TiNbC [R3m] by SCAN => electronic density of states near the Fermi level (within about 0.2 eV) 0.717 states/eV per atom, average vF 3.398 10⁵ m/s
F3 H1 Si1 [Cmc21] by r2SCAN+D3(BJ) => cell volume per atom 13.9 Å³ per atom
Hf4AgZn [P4/mmm] by DFT-PBEsol => ρ(300 K) 45.6 μΩ cm
Al3 N4 Sc1 [Pm], +1% isotropic strain within the (100) plane by vdW-DF2 => E(ε) − E(0) 2.384 meV atom⁻¹, mean biaxial stress (tension positive) 3.270 GPa
Ni1 Si1 Ta1 [F-43m] by HSE12s => cell volume per atom 14.7 Å³ per atom
Cd1 S2 Se1 Te1 Zn3 [Cm] by Stillinger-Weber (force field) => transverse acoustic velocity vT in polycrystalline form 2.653 km s⁻¹, Debye temperature from elastic constants 305.5 K
Mg3 Se2 Te3 Zn2 [R3m], +1% isotropic strain within the (10-10) plane by DFT-PBEsol => min. optical phonon freq. at Γ (imag. as negative) 26.06 cm⁻¹
Al3 Ni1 Pt1 Rh1 [P4mm] by DFT-PBEsol => electronic density of states near the Fermi level (within about 0.2 eV) 0.361 states/eV per atom, VRH shear modulus G 64.48 GPa, Hill-averaged Young's modulus 174.2 GPa, single-crystal elastic constant C11 248.0 GPa, single-crystal elastic constant C12 155.2 GPa, single-crystal elastic constant C13 181.3 GPa
KAgZn3SO3 [Cm] by DFT-HSE06 (remark: doubtful: the cell and its end members may not have kept one structure) => energy of mixing ΔE_mix (reference states: KAgZn3O4 and KAgZn3S4, both in space group Cm) 38.67 meV atom⁻¹
S1 Se1 Ta1 [P2/m] by DFT (LDA) => electronic density of states near the Fermi level (within about 0.4 eV) 0.473 states/eV per atom
As1 Sc2 [P-62m] by DFT-r2SCAN (remark: doubtful: the average over energy may be far from the value at the Fermi level itself, and can even change the other way) => electronic density of states near the Fermi level (within about 0.2 eV) 1.062 states/eV per atom
SrMg2Si2O7 [Imm2] by AK13 => mean high-frequency relative permittivity 2.806, static refractive index n(0) averaged over directions 1.675
Mo1 S1 Te1 [Cm], +3% strain along [010], no Poisson relaxation by rVV10 => min. optical phonon freq. at Γ (imag. as negative) 74.77 cm⁻¹
Cd2 Cu1 Ga1 Se4 [I-4], -3.6% biaxial strain in (110), no Poisson relaxation by DFT-r2SCAN => E(ε) − E(0) 29.40 meV atom⁻¹, mean biaxial stress (tension positive) -5.615 GPa
Hf1 Nb2 [P-6m2] by DFT-HSE06 => electronic density of states near the Fermi level (within about 0.2 eV) 0.867 states/eV per atom, average vF 4.166 10⁵ m/s, VRH shear modulus G 29.68 GPa, Hill-averaged Young's modulus 83.57 GPa, single-crystal elastic constant C11 227.4 GPa, single-crystal elastic constant C12 132.9 GPa
Bi1 Ca1 Te3 [C2/m] by PET-OMAD-S (machine-learned potential) (remark: doubtful: it relaxed to a cell whose proportions differ from the given one's by over 8%) => incompressibility 25 GPa